DFT results

Compound  Space group  Method  Remark  Bulk modulus B [GPa]  expt.
Na2AgIn3S6  C2/m, #12  PET-OMat-S (machine-learned potential)  -  49  -
Ni4CuAgTe8  F-43m, #216  MACE-MPA-0 (machine-learned potential)  -  60  -
ordered Hf0.5Ti0.5N  P4/mmm, #123  LDA  -  303  -
HgZn2SeTe2  Imm2, #44  PET-MAD-S 1.6 (machine-learned potential)  -  47  -
CsKBi2O6  Fm-3m  PBEsol  -  97  -
AuCu3Sn4  C2/m, #12  PET-OMat-S (machine-learned potential)  -  76  -
B8N4As3P  R3m, #160  SevenNet-0 (machine-learned potential)  doubtful: it relaxed to a cell whose proportions differ from the given one's by over 8%  268  -
Mo3Ge2Si4  C2/m, #12  PET-OMat-S (machine-learned potential)  -  184  -
Ga4As3P  P-43m  MACE-MPA-0 (machine-learned potential)  -  71  -
PdPt3  Pm-3m, #221  PBE  -  230  -
La9Pd4Pt2  P1, #1  SevenNet-l3i5 (machine-learned potential)  -  46  -
Ga3Al2P3As2  Cm, #8  GFN1-xTB (tight binding)  -  64  -
Pb2MoWO8  I-4, #82  PET-OMAD-S (machine-learned potential)  -  70  -
Sb8S6TeSe5  Pm, #6  MACE-MPA-0+D3(BJ) (machine-learned potential)  -  28  -
ordered Al3Si0.5Ge0.5  P-6m2, #187  LDA  -  81  -
Ti3Co3Ge2Si  P-6  MACE-MPA-0 (machine-learned potential)  -  181  -
Ni3PtGe2Si2  Pm, #6  PET-OMat-S (machine-learned potential)  -  145  -
Fe2AlGaF10  C2/m  SevenNet-0 (machine-learned potential)  -  89  -
Mg2SiGeO6  Cm  PBEsol  -  129  -
B1 CdO  -  PBE  -  126  bulk modulus 148 GPa (monteponite, isothermal)
Ag2Cu2Al  I4mm, #107  PBEsol  -  129  -
In2AlGa3Sb2As4  C2, #5  PET-OMAD-S+D3(BJ) (machine-learned potential)  -  60  -
WMo2Si6  C222, #21  PBEsol  -  226  -
HfZrTi2N4  I4/mmm, #139  SevenNet-l3i5 (machine-learned potential)  -  272  -
Fe3Co4Ni5  Pmm2, #25  EAM (force field)  -  160  -
CaMg3H8  Immm, #71  PBEsol  -  47  -
InAl4P3As2  R3m, #160  PET-OMat-S (machine-learned potential)  -  71  -
BiSb3S3Te3  Cm, #8  SevenNet-0+D3(BJ) (machine-learned potential)  -  39  -
Hf2ZrSnS8  C2/m, #12  PET-MAD-S 1.6 (machine-learned potential)  -  45  -
Co6Fe4NiPt  Fmm2, #42  EAM (force field)  -  166  -
Ti3Mo4  C2/m  PET-OMat-S (machine-learned potential)  -  178  -
Bi2FeRuO6  R3, #146  PET-OMat-S (machine-learned potential)  -  104  -